Calculated properties

* Hf1 Mo1 N2 in No. 187, (11-20) surface plane, 7.3 Å film: revPBE electron work function 3.5 eV
* Co1 Cu1 Sb2 Ti2 in No. 160, (11-20) surface plane, 8.4 Å film: r2SCAN meta-GGA electron work function 4.5 eV